First-principles data

Calculations on a platinum atom occupying a titanium lattice site in Ti₂AlN (P6₃/mmc, #194) with r2SCAN yield a Bader charge of Pt of -2.37 e, a magnetic moment of Pt of 0 μB, a relaxation volume of 3.6 Å³, a shortest Pt-Al distance of 2.42 Å, a shortest Pt-N distance of 2.69 Å and a shortest Pt-Ti distance of 3.04 Å.

With B2GP-PLYP-D3(BJ)//ωB97X-D3(BJ), we obtain for gaseous Te(NH2)(NEt2) (name: amido(diethylamido)tellurium) (remark: not checked against measurements) a vertical ionization energy of 7.85 eV, an adiabatic electron affinity of 0.35 eV and an anion vertical detachment energy of 1.56 eV.

Calculations on an O atom (bonded to 1 In and 2 Ga; to 2 In and 2 Ga without the defect; 2.60 Å from the defect) at an O vacancy (charge +2; the missing O was bonded to 3 In and 1 Ga; nearest metals In at 2.1 Å, In at 2.2 Å, In at 2.6 Å, Ga at 2.6 Å and In at 3.6 Å) in In-Ga-O in the amorphous phase (In:Ga at. ratio 3:1) with r2SCAN (remark: not checked against measurements; a learned potential made the glass; without the cell's charged background, about 0.2 eV higher per unit of positive charge; with the core hole its sign may differ) yield an initial-state O 1s binding-energy shift (relative to its element's mean in the defect-free film) of 0.06 eV and an initial-state O 1s binding-energy shift (relative to the same atom without the defect) of 0.17 eV.

Calculations on the carbon–fluorine complex (C_S–F_S) in molybdenite (molybdenum disulfide) (P6₃/mmc, #194) (2H, expt. lattice, q = 0, defect point group C_3v) with r2SCAN yield a mean distance from C to 3 Mo neighbours (for the defect's C) of 1.996 Å, a mean distance from F to 3 Mo neighbours (for the defect's F) of 2.288 Å and a net spin moment of 1 μB.

Calculations on Bi migration by the vacancy mechanism in Ti2N (P42/mnm) (on Ti's site, paired with a vacancy of Ti) with r2SCAN yield a magnetic moment of Bi (in the lowest state) of 0 μB, a relaxation volume (in the lowest state) of 5.4 Å³, a shortest Bi-Ti distance (in the lowest state) of 2.61 Å and a shortest Bi-N distance (in the lowest state) of 2.95 Å.

Calculations on a polar o-phase (Pca21) HfO₂ (100) film with 6 layers of metal ions and vacuum on both sides (polar axis ∥ c, uncapped, 1×2 cell, Hf-site Ba doping in the surface cation plane, 1 Ba and 1 O vacancy per 51 Å²) with PBEsol on r2SCAN+rVV10 geometries (remark: not checked against measurements; the doped film is only metastable) yield a solution energy (taking up rock-salt BaO and giving off monoclinic HfO2) of -1.309 eV per Ba and a change on doping in the vacuum-level step (face near the dopants minus far face) of -1.87 eV.

Calculations on the ligand transfer O* + WOF4 → O-WOF3* + F*, which hands F to a top Zn atom (originally bonded to 3 O) on pristine wurtzite ZnO(101̄0) (surface unit cell of 1.34 nm²) with transition-state theory on HSE06-D3(BJ)//r2SCAN+rVV10 (remark: not checked against measurements; a higher saddle may lie on the way) yield a log10 of the rate constant of crossing the barrier in s⁻¹ (from the adsorbed state, 150 °C) of 6.2, a log10 of the rate constant of crossing the barrier in s⁻¹ (from the adsorbed state, 250 °C) of 7.5 and a log10 of the rate constant of crossing the barrier in s⁻¹ (from the adsorbed state, 350 °C) of 8.3.

With PBE0-D3(BJ)/SMD//B3LYP-D4, we obtain for the aqueous reaction B(NH2)2(NHB(NH2)2) + H3PO4 → B(NH2)3 + P(O)(OH)2(OB(NH2)2) (1 M in pure H2O, no dissociation, no explicit solvent waters) (remark: checked against only a few measurements) a Gibbs energy of reaction at 25 °C of -49.5 kJ/mol.

With B3LYP-D4/C-PCM, we obtain for the second intermediate in the aqueous cleavage of the Si-O bond of SiF-O at a corner of the cube Si8O12, whose other corners bear H (a cluster model of SiO2) by HF2⁻ (3 further explicit waters, etchant at 1 mol/L, associative path; at this point: adduct) a Si-O distance (bond to the leaving group) of 1.827 Å.

Calculations on Hf on Al's site next to a vacancy of N in wurtzite AlN (P63mc) (net spin 1 μB at charge +1 and 2 μB at charge 0) with r2SCAN (remark: such energies were too low in their lab check) yield a vertical emission energy if radiative (electron capture at charge +1) of 1.43 eV, a vertical photoionization energy (electron release from charge 0) of 2.87 eV, a vertical emission energy if radiative (hole capture at charge 0) of 2.04 eV and a vertical photoionization energy (hole release from charge +1) of 3.47 eV.

Calculations on a gold atom occupying a gallium lattice site in gallium phosphide (GaP) (charge -1, spin 1/2, about Cs symmetry, nucleus: Ga with 4 P at 2.32 to 2.37 Å, 5.95 Å from the atom with the most spin) with r2SCAN on HSE06 geometries (remark: the isotropic part lacks core polarization; in a test radical the isotropic part was over 25% off the all-electron value) yield an isotropic ⁶⁹Ga hyperfine coupling a of 38.6 MHz and an axial ⁶⁹Ga hyperfine coupling b (A∥ = a + 2b) of 4.33 MHz.

With PBEsol ΔSCF on r2SCAN+rVV10 geometries, we obtain for an N atom (in C4H12NSi; bonded to 2 C and Si; accepting an H bond from O) of the adsorbed product of the step O-H* + SiH2(NEt2)2 → O-SiH2(NEt2)* + HNEt2 on Ge(100)-(2×1) slab with one OH at the same end of every dimer in a row and one H at the opposite end (0.78 nm⁻² coverage) (remark: its lab check passed, but had no case like this; the product may have lower forms) a core-level N 1s binding energy (from the vacuum level of the adsorbate-free surface, calibrated to one measured line) of 403.40 eV.

With rev-vdW-DF2, we obtain for an ordered monolayer of the alcohol C4H10O (R-OH → RO* + H*, R = butyl, H* on a surface anion) on clean rutile GeO₂ (110) surface (packing density 4.2 molecules/nm², 3 per supercell) (remark: this kind of calculation missed its lab check; sensitive to the slab's thickness; such tilts were far too large; protons moved, so the layer isn't quite the equation's product) a mean tilt of the tails from the surface normal of 34.7 degrees.

With HSE06 ΔSCF, we obtain for an N atom (bonded to 4 Si at 1.80 to 1.92 Å; 4.2 Å from the defect's centre; 1.0 Å into the amorphous SiO2 from the interface at the Si face (0001) of 4H-SiC) at an O vacancy (charge +2; 3.9 Å into the amorphous SiO2 from the interface at the Si face (0001) of 4H-SiC) in a stack of SiO₂/4H-SiC structure (polar faces) after nitridation (remark: atoms' shifts narrowly missed their lab check; one small model of the interface; not converged with the cell's size) a core-level N 1s binding-energy shift (relative to the same atom without the defect) of 2.38 eV.

Calculations on a single tungsten adatom on Ru(0001) whose surface layer is a quarter Mg with transition-state theory on r2SCAN+rVV10 with PBEsol's prefactor (remark: not checked against measurements; the program warned about an electronic state; the slab's magnetism may be an artefact; the added element's arrangement is assumed; the prefactor is assumed, and may be tenfold off) yield a rate per path of exchange with a surface atom (25 °C) of 5.8e-37 s⁻¹, a rate per path of exchange with a surface atom (100 °C) of 3.7e-27 s⁻¹, a rate per path of exchange with a surface atom (250 °C) of 5.5e-16 s⁻¹ and a rate per path of exchange with a surface atom (400 °C) of 8.5e-10 s⁻¹.

Calculations on the fluorine-on-oxygen substitutional defect in amorphous indium-gallium-zinc oxide (In:Ga:Zn molar ratio of 1:3:2) (mean of the values at the individual sites) with r2SCAN (remark: a learned potential made the glass; not checked against measurements; a lower hop is often missed; one hop doesn't show how mobile it is; the sites that gave a value needn't be typical) yield a lowest single-hop barrier (charge +1, F moves to another place) of 1.62 eV.